Formula & Symmetry & System & observed & Functional & Remark & Result \\
\hline
TiTa$_{2}$Ge$_{2}$ & P4/mbm & - & - & PBEsol & - & formation energy per atom -0.49 eV per atom \\
Zn$_{2}$Cd$_{2}$S$_{2}$SeTe & Amm2 & - & - & r2SCAN & - & crystallographic density D$_{x}$ 5.122 g/cc; average nearest-neighbor distance 2.466 angstrom; cell length a 4.179 angstrom; b 8.197 angstrom; cell parameter along the c axis 11.86 angstrom; average of the 4 shortest interatomic distances from the Zn site 2.467 angstrom \\
Ta$_{3}$Cr$_{5}$ & Cmmm & +1.5% uniaxial strain along [010] & - & OFR2 & - & atomic volume 13.7 Å^3/atom \\
In$_{4}$Al$_{2}$PAs$_{5}$ & P3m1 & - & - & r2SCAN & - & compression modulus 65 GPa \\
AlGaO$_{3}$ & C2/c & +1.6% biaxial strain in the (001) plane, other dimensions held & - & SOGGA & - & orientationally averaged effective hole mass (harmonic average) 2.028 m0 \\
NiCdF$_{6}$ & R-3 & +1% uniaxial strain along [0001] & - & r2SCAN & doubtful & orientationally averaged effective hole mass (harmonic average) 4.139 m0 \\
cubic perovskite samarium nickel oxide & - & started as P4/mmm & - & LDA & - & D(E) averaged from about 0.2 eV below to about 0.2 eV above E$_{F}$ 1.823 states/eV per atom; spin polarisation in the vicinity of the Fermi level 89.48 %; maximum local spin moment 5.155 μ_B \\
KOsOCl$_{4}$ & C2/m & +1.6% uniaxial strain along [010] & - & r2SCAN+D3(BJ) & doubtful & strain energy 3.894 meV atom⁻¹ \\
ordered Mg$_{0.25}$Cd$_{0.75}$Te & I-42m & +1.5% biaxial strain in the (110) plane, other dimensions held & - & PBEsol & - & orientationally averaged effective hole mass (harmonic average) 0.213 m0; strain energy 3.752 meV atom⁻¹; mean in-plane normal stress in the tension-positive convention 1.278 GPa \\
Pd3Al & Pm-3m & - & - & WC & - & D(E) averaged from about 0.2 eV below to about 0.2 eV above E$_{F}$ 0.797 states/eV per atom; average v$_{F}$ 3.550 10⁵ m/s \\
In$_{3}$AlP$_{3}$As & Pm & on the lattice of In3AlP3Sb & - & HSE03 & - & calculated minimum vertical band gap 1.002 eV \\
Gd2SbO2 & I4/mmm & - & - & MACE-MPA-0 (machine-learned potential) & - & atomic volume 20.4 Å^3/atom \\
Cd$_{3}$SbBr$_{3}$ & Pm & - & - & B3LYP & - & calculated bandgap energy 1.82 eV \\
C$_{14}$H$_{14}$N$_{4}$O$_{4}$ & P-1 & at 1 GPa & - & HSE06+D3 & - & cell length a 4.609 angstrom; b 8.523 angstrom; cell parameter along the c axis 8.757 angstrom; crystallographic density D$_{x}$ 1.573 g/cc; average nearest-neighbor distance 1.134 angstrom; smallest first-neighbour distance of hydrogen 1.038 angstrom \\
SnGe$_{5}$S$_{2}$Se$_{4}$ & C2/m & - & - & ωB97X & - & calculated minimum vertical band gap 4.150 eV \\
MnNi$_{2}$In$_{3}$ & P4/mmm & at 6 GPa & - & PBEsol & - & atomic volume 14.8 Å^3/atom \\
LaCeCu$_{2}$Si$_{2}$ & P-3m1 & - & - & r2SCAN & - & calculated bandgap energy 0.00 eV \\
Ti2CrCoPt2Al2 & Pmmm & -0.75% uniaxial strain along [100] & - & PBEsol & - & cell length a 4.125 angstrom; b 4.279 angstrom; cell parameter along the c axis 6.136 angstrom; crystallographic density D$_{x}$ 9.977 g/cc; average nearest-neighbor distance 2.560 angstrom; smallest first-neighbour distance of aluminum 2.553 angstrom \\
WMoIr2Co4 & No. 38 & - & - & r2SCAN & - & net magnetization 0.42 μB per atom \\
Ag$_{6}$BiPS$_{6}$ & R3 & - & - & HSE06@PBE & - & calculated bandgap energy 1.87 eV \\
NbPtS$_{2}$Se$_{2}$ & Pm & - & - & TPSS & - & D(E) averaged from about 0.2 eV below to about 0.2 eV above E$_{F}$ 0.511 states/eV per atom \\
Ti3SbO2 & P-3m1 & - & - & HISS & - & atomic volume 12.5 Å^3/atom \\
La$_{2}$NiAl$_{4}$Si$_{2}$ & I4/mmm & - & - & MACE-MPA-0 (machine-learned potential) & - & lowest zone-center optical phonon frequency (negative if imaginary) 68.43 cm^-1 \\
tungsten(IV) selenide & Pmn2$_{1}$ & at 8 GPa & WSe2 (hexagonal, P63/mmc) at ambient pressure: density 9.2 g/cm³ (298 K) & r2SCAN+rVV10 & - & crystallographic density D$_{x}$ 9.989 g/cc; average nearest-neighbor distance 2.518 angstrom; smallest separation between any tungsten atom and another atom 2.488 angstrom \\
C$_{10}$H$_{12}$N$_{2}$ & P2$_{1}$/c & at 1 GPa & - & r2SCAN+rVV10 & - & calculated minimum vertical band gap 4.099 eV \\
NiAg$_{7}$ & Fm-3m & - & - & LDA & - & D(E) averaged from about 0.4 eV below to about 0.4 eV above E$_{F}$ 0.384 states/eV per atom \\
Au$_{8}$Ag$_{3}$ & C2/m & -3% biaxial strain in the (001) plane & - & vdW-DF-cx & - & atomic volume 16.8 Å^3/atom \\
BaAl$_{4}$ & I4/mmm & +1.5% biaxial strain in the (001) plane, other dimensions held & - & PET-OMAD-S (machine-learned potential) & without LO-TO splitting & top zone-centre optical mode 309 cm^-1 \\
Zn$_{2}$GaAl$_{3}$O$_{8}$ & Cm & - & - & MACE-MPA-0 (machine-learned potential) & - & Voigt–Reuss–Hill shear modulus 72.12 GPa; E$_{Hill}$ 191.3 GPa; Poisson's ratio (Voigt–Reuss–Hill average) 0.326; polycrystalline P-wave velocity 7.702 km s⁻¹; shear sound speed (polycrystalline) 3.911 km s⁻¹; Debye temperature Θ$_{D}$ from the average sound velocity 599.8 K \\
LiZrIrSi & F-43m & - & - & PBEsol & - & formation energy per atom -0.84 eV per atom \\
Sc$_{5}$Fe$_{4}$Cu & P4/mmm & - & - & PBEsol & - & formation energy per atom -0.12 eV per atom \\
SrRh2SiGe & P4/nmm & - & - & HISS & - & energy relative to the Cm phase 108.2 meV atom⁻¹ \\